Simulation summary

formula  case  theory  remark  Bader charge Q<sub>B</sub> (reacting Si, TS) [e]  Bader charge Q<sub>B</sub> (reacting O, TS) [e]  Bader charge Q<sub>B</sub> (reacting N, TS) [e]  Bader charge Q<sub>B</sub> (reacting H, TS) [e]
hydroxylated α-cristobalite SiO<sub>2</sub>(101) (single silanols, 4.9 OH/nm²)  reaction OH* + NH3 → NH2* + H2O (surface group's replacement), 1.63 nm² cell  r2SCAN+rVV10  charges from the smooth valence density  3.21  -1.33  -1.59  0.58